{"compound": "an extra Al atom in amorphous Ru46W28N26", "system": "relaxed from the largest voids, mean over sites", "method": "r²SCAN", "remark": "not checked against measurements; a learned potential made the glass; the glass settled further at some sites", "solution energy relative to bulk Al [eV]": -0.68}
{"compound": "porous OSG (SiCOH) network of composition Si27C18O45H54 with three Si atoms for every two methyl groups", "system": "one Xe atom, most stable site in a single supercell, center 2.95 Å from the nearest unperturbed host atom, shortest guest–host distance d(Xe–H) = 3.23 Å", "method": "rev-vdW-DF2 on r²SCAN+rVV10 geometries", "remark": "not checked against measurements; the glass is a bond-switching model", "solution energy E_sol (gas-phase reference, negative = bound) [eV]": -0.31}
{"compound": "Ba interstitial in hydrogenated amorphous silicon carbonitride (a-SiCN:H, 39 at.% H)", "system": "charge state q = +1, electron chemical potential at midgap, average over the cells' most stable sites", "method": "DD-PBE0 on r²SCAN geometries", "remark": "not checked against measurements; the glass is a bond-switching model; charge or spin leaves the guest in some cells; the glass settled further in some cells", "solution energy relative to a free Ba atom [eV]": -1.83}
{"compound": "Al interstitial in hydrogenated amorphous silicon carbonitride (a-SiCN:H, 39 at.% H)", "system": "charge state 0, averaged over the lowest-energy site in each cell", "method": "PBEsol on r²SCAN geometries", "remark": "not checked against measurements; the glass is a bond-switching model; charge or spin leaves the guest in some cells", "solution energy relative to bulk Al [eV]": 0.97, "solution energy relative to a free Al atom [eV]": -2.84}